First-principles data

Ba2BiNbO6 (R-3), -2% biaxial strain in the (0001) plane
functional: r2SCAN+D3(BJ)-ATM
E(ε) − E(0): 9.129 meV/atom
mean in-plane normal stress in the tension-positive convention: -4.610 GPa

SrBaPCl (R3m)
functional: DD-PBE0
calculated smallest direct gap: 2.406 eV